Within DFT-r2SCAN, cobalt aluminide in Pm-3m, no. 221 (stretched equally in all directions within (100), thickness unconstrained) (remark: run without spin, though a magnetic state lies lower at the highest stress; past the first instability in r2SCAN) is found to have an interatomic distance of the Co-Co neighbours stretched most by the load at 18% biaxial strain of 3.327 Å, an interatomic distance of the Co-Co neighbours stretched most by the load at 20% biaxial strain of 3.384 Å, an interatomic distance of the Co-Co neighbours stretched most by the load at 22% biaxial strain of 3.440 Å and an interatomic distance of the Co-Co neighbours stretched most by the load at 24% biaxial strain of 3.497 Å.